Simulation summary

Formula & Symmetry & Case & Functional & Remark & E_strain at tensile strain ε = 9.4% [meV/atom] & E_strain at tensile strain ε = 10% [meV/atom] \\
\hline
TiN (titanium nitride) & Fm-3m & ordered alloy with Cu substituting for 1 of 8 Ti atoms, neutral Ti7CuN8 cell of symmetry R3m, in tension along [100], other stresses relaxed & r²SCAN & the cell distorts with no load, and only one orientation of that was followed & 68.3 & 74.5 \\